Simulation summary

| formula | space group | case | method | result |
|---|---|---|---|---|
| tetragonal AgCuSr2 | No. 123 | - | DFT-r2SCAN | bulk resistivity at room temperature 17 μΩ·cm |
| trigonal diniobium carbide | No. 164 | biaxially strained by +0.8% in the (10-10) plane | DFT-HSE06 | cell volume per atom 14 Å³ per atom |